Simulation summary

Ba2Ca2P2O (I4/mmm, tetragonal) | r²SCAN+rVV10 and r²SCAN | electron Fröhlich coupling constant 1.03 | Eb (electron polaron) 37 meV | electron polaron mass 0.32 mₑ | Fröhlich polaron coupling constant for holes 1.25 | E_bind of the hole polaron 45 meV | hole polaron effective mass 0.49 mₑ
CaBi2Ta2O9 (Cmc21) | r²SCAN | electron Fröhlich coupling constant 2.92 | Eb (electron polaron) 188 meV | electron polaron mass 2.1 mₑ | average ħω_LO 63 meV